We ran RPBE on boundary diffusion of Mn along the Σ5 (001) TGB in face-centered cubic Cu (remark: the same calculation in r2SCAN missed its lab check; may depend on the cell's width) and found that its E(Mn interstitial or interstitialcy) − E(most stable Mn state there) is 0.53 eV.